According to rev-vdW-DF2 on r2SCAN+rVV10 geometries, the reaction Si-O + H2O → Si-OH + H-O of one molecule with one Si-O bond in organosilicate glass (SiCOH) with one methyl group to three Si (modelled as Si30C10O55H30) (at one 1.6 Å bond picked as typical, with the attacked Si bonded to 4 O, and the leaving O to 2 Si at an angle of 145° to the bond) (remark: not checked against measurements; the glass is a bond-switching model) has an energy of the molecule beside the bond before it reacts (relative to the free gas and the empty glass) of -0.26 eV.
At the r2SCAN+rVV10 level, adsorbed Ru cluster of size n = 5 on Rh(111) (unreacted with the surface) (remark: this method missed its lab check; the slab's magnetism may be an artefact) shows an energy of the heaped or upright form less the flat-lying form of 0.44 eV.
At the optB88-vdW//r2SCAN+rVV10 level, (cyclopentadienyl)trimethoxohafnium adsorbed on silicon (100) surface, 2×1 dimer reconstruction, with one hydrogen atom on each dimer atom (1.18 nm² cell) (remark: not checked against measurements) shows a molecular adsorption energy (negative if bound) of -0.72 eV.
According to RPBE ΔSCF on r2SCAN+rVV10 geometries, a surface Mo atom (bonded to H and 10 Mo, and to 2 B of the adsorbate; level with the adsorbate-free surface's top heavy atom) beside reacted B2H6 (split into B2H5 (on Mo) and H (on Mo)) on bare Mo(110) slab (coverage 0.89 per nm²) (remark: its lab check passed, but had no case like this; other products may be lower) has a core-level Mo 3d5/2 binding energy (from the Fermi level, calibrated to one measured line) of 227.67 eV and a core-level Mo 3d5/2 binding-energy shift (relative to the substrate's own line) of -0.23 eV.
According to ωB97M-V//ωB97X-D3(BJ), the dissociation of MoH₂F₄⁻ into MoHF₄ and H⁻ in the gas phase (remark: not checked against measurements) has a dissociation energy at 0 K of 4.16 eV.
According to HSE06, interstitial H in amorphous In-Ga-Zn oxide (In:Ga:Zn = 1:2:1) (171-atom sample no. 7, Fermi level at the conduction band minimum, against ½H2) (remark: a learned potential made the glass; not checked against measurements) has a formation energy at the most stable site (charge +1) of -0.70 eV and a formation energy at the most stable site (charge -1, counting only the hydride at -1) of 0.37 eV.
According to ωB97M-V//r2SCAN+rVV10, dimethylaluminum chloride (DMAC) adsorbed on Cl-terminated Ge(111) with one Cl per outermost Ge atom (coverage 0.80 per nm², intact) (remark: not checked against measurements) has an adsorption energy (against half a free [AlMe2Cl]2 molecule) of 0.28 eV.
According to r2SCAN with semicore states, a Zn atom (bonded to 4 O at 1.89 to 2.11 Å) in amorphous InGaZnO4 of low density (5.24 g/cm³) (defect-free, quenched sample 6) (remark: such values missed their lab check; a learned potential made the glass; the sign means little, as η is near 1) has a quadrupole coupling C_Q of ⁶⁷Zn of -28.7 MHz.
At the ωB97M-V//ωB97X-D3(BJ) level, the gas-phase dissociation CrS⁺ → Cr + S⁺ (remark: not checked against measurements; spin-contaminated) shows a dissociation energy at 0 K of 5.84 eV.
At the CCSD(T)//ωB97X-D3(BJ) level, the gas-phase dissociation AlCl2(NH2) → AlCl(NH2) + Cl (remark: not checked against measurements) shows a bond dissociation energy at 0 K of 5.10 eV.
According to a collision-limit estimate on CCSD(T)//PBE0-D3(BJ), the gas-phase reaction GaH3(NH2Me) → GaH3 + MeNH2 (remark: not checked against measurements) has a log10 of an upper bound on the high-pressure rate constant in s⁻¹ (200 °C) of 6.0, a log10 of an upper bound on the high-pressure rate constant in s⁻¹ (300 °C) of 7.9 and a log10 of an upper bound on the high-pressure rate constant in s⁻¹ (400 °C) of 9.2.
At the r2SCAN level, the Cl-P pair (Cl on Cu's site and P on Cu's site) in Cu (Fm-3m) (108-site supercell, 4.59 Å apart, on lattice sites 4.37 Å apart, sharing 2 host neighbours) (remark: this method missed its lab check on indium's pairs in Cu and Ag) shows a binding energy (positive if they attract) of -0.072 eV.
According to r2SCAN on r2SCAN+rVV10 geometries, the 180° domain wall on (21-30) in wurtzite Al0.917Y0.083N (an IDB* with a kink every 2½ cells, whose step moves those kinks, one random arrangement of 216 sites) (remark: not checked against measurements) has a wall energy of 257 mJ/m².
According to HSE06 on r2SCAN geometries, Te on P's site at the antiphase boundary on (110) in InP (F4̄3m) (after sliding sideways from the ideal structure, charge +1) (remark: not checked against measurements; the reference site may not be converged) has a segregation energy (on the site nearest the fault plane, negative if bound) of 0.345 eV and a segregation energy (on the lowest site near the fault, negative if bound) of 0.028 eV.
According to transition-state theory on r2SCAN+rVV10, Mo(CO)6 adsorbed on a full inhibitor layer of bis(dimethylamino)dimethylsilane (bound by SiMe2(NMe2)2 → SiC4H12N* + C2H6N*; 1.3 per nm²), less one molecule per cell, on bare W(110) (1.48 nm² cell, gas at 10 Pa) (remark: not checked against measurements; the adsorbed molecule has taken so much charge that it has all but reacted; with estimated vibrations) has a log10 of the equilibrium fractional coverage by the intact molecule, ignoring reactions (250 °C) of 0.0.
According to LAK on r2SCAN geometries, 4H-SiC (P63mc) doped with indium to 3.0×10²¹ cm⁻³ (6.25% of the silicon sites) (periodic array of neutral dopants, site beside 4 C (hexagonal), at the undoped r2SCAN lattice, site symmetry 3m, no spin-orbit coupling) (remark: not checked against measurements; another form is close in energy, and other methods may prefer it; its carriers are neither clearly free nor bound) has a shift on doping of the lowest level into which the conduction band edge splits (minority spin) of -0.050 eV, a spectral weight of the lowest level into which the conduction band edge splits (minority spin) of 23 %, a shift on doping of the second-lowest level into which the conduction band edge splits (minority spin) of 0.122 eV, a spectral weight of the second-lowest level into which the conduction band edge splits (minority spin) of 33 %, a shift on doping of the third-lowest level into which the conduction band edge splits (minority spin) of 0.376 eV and a spectral weight of the third-lowest level into which the conduction band edge splits (minority spin) of 27 %.